Q: What does r2SCAN meta-GGA give for Sc4GeN2S (P-6m2)?
A: The G is 97.1 GPa, the Young's modulus E is 236 GPa, the ν is 0.22, the mass per unit volume is 4.36 g/cm3, the bulk modulus of elasticity is 138 GPa and the universal anisotropy index A^U is 0.01.